Simulation summary

Calculations on P on Si's site near the interface of SiO2 on Si0.75Ge0.25(001) strained to Si (1.1 Å into the amorphous SiO2 from interface 1, at a site bonded to 4 O) with HISS (remark: one site in one model; the same calculation in HSE06 missed its lab check) yield a U_eff = E(q+1) + E(q−1) − 2E(q) at q = 0 of -1.73 eV.